Calculated properties

- orthorhombic ZnK2Te2 (Ibam, #72), gap: G0W0, wavelength: 589, thickness: 500: r2SCAN+rVV10 with independent particles and G0W0's gap, where absorption reaches 1 per μm (remark: by direct transitions alone, 0.33 eV above the indirect gap) photon energy at which the absorption coefficient reaches 1 μm⁻¹ 3.94 eV
- Ca2VO3 (P-3m1), gap: HSE06, wavelength: 589, thickness: 500: r2SCAN+U with independent particles and HSE06's gap, where absorption reaches 1 per μm (remark: 0.30 eV above the gap) photon energy at which the absorption coefficient reaches 1 μm⁻¹ 3.43 eV